Calculated properties

We ran DFT-r2SCAN on the (10-1) surface of Sc2(SeO3)(SeO4)(TeO3) in P21/c (ending in half a plane of O over O, O, half a plane of O, 2 O, SeTe, O, Sc2O2, Se2O2, Sc2O2, O, SeTe, 2 O and 2 O) and found that its displacement of surface oxygen atoms away from the middle of the slab is 0.26 Å.
When the C₁₂H₁₆AgBF₄N₄O₂ (0 0 1) surface in P4̄, No. 81 (2 H termination above 2 H, 2 C, 2 H (out of H₂N₂), C₂O, 2 H, 2 C, 2 N (out of H₂N₂), 2 F and AgB) is calculated with r²SCAN+rVV10, the displacement of surface hydrogen atoms away from the middle of the slab is -0.21 Å.
When the Co₂(SeO₃)F₂ (0 0 1) surface in Pnma, No. 62 (Se termination above 2 O (out of O₂F₂), 2 F (out of O₂F₂), O and 4 Co) is calculated with r²SCAN+U, the displacement of surface selenium atoms away from the middle of the slab is -0.16 Å.
We ran DFT-r2SCAN on the (100) surface of BaAg3Al2 in Cmcm (ending in half a plane of BaAg over AgAl) and found that its displacement of surface barium atoms away from the middle of the slab is -0.23 Å and its displacement of surface silver atoms away from the middle of the slab is -0.06 Å.
We ran DFT-r2SCAN on the (010) surface of Sr2PdCuGa4 in Amm2 (ending in Sr2PdCuGa4 over Sr2PdCuGa4) and found that its displacement of surface copper atoms away from the middle of the slab is -0.07 Å, its displacement of surface gallium atoms away from the middle of the slab is 0.03 Å, its displacement of surface palladium atoms away from the middle of the slab is -0.04 Å and its displacement of surface strontium atoms away from the middle of the slab is -0.09 Å.
We ran DFT-r2SCAN on the (21-30) surface of Rb2PtC2 in P-3m1 (ending in Rb over PtC2) and found that its displacement of surface rubidium atoms away from the middle of the slab is -0.05 Å.
We ran DFT-r2SCAN on the TiNbN₂ (1 1 0) surface in P4/mmm, No. 123 (TiNbN₂ termination above TiNbN₂) and found that its displacement of surface titanium atoms away from the middle of the slab is -0.16 Å and its displacement of surface niobium atoms away from the middle of the slab is -0.13 Å.
When the IrIn₂ (0 1 1) surface in Fddd, No. 70 (In termination above Ir) is calculated with DFT-r2SCAN, the displacement of surface indium atoms away from the middle of the slab is -0.02 Å.
We ran r²SCAN+U on the (011) surface of NiGa2O4 in Imma (ending in half a plane of Ni2Ga over O) and found that its displacement of surface gallium atoms away from the middle of the slab is -1.70 Å.
We ran DFT-r2SCAN on the (1-10) surface of InAsO4·H2O in P-1 (ending in H (out of H2O) over OH (out of H2O) and O) and found that its displacement of surface hydrogen atoms away from the middle of the slab is -0.01 Å.
When the Cu₇Si (1 1 0) surface in Fm3̄m, No. 225 (a half-occupied layer of Cu termination above Cu₃Si) is calculated with DFT-r2SCAN, the displacement of surface copper atoms away from the middle of the slab is -0.20 Å.
When the Y₄CS₂ (1 1 0) surface in Cmmm, No. 65 (a half-occupied layer of S termination above 2 Y) is calculated with DFT-r2SCAN, the displacement of surface sulfur atoms away from the middle of the slab is -0.04 Å.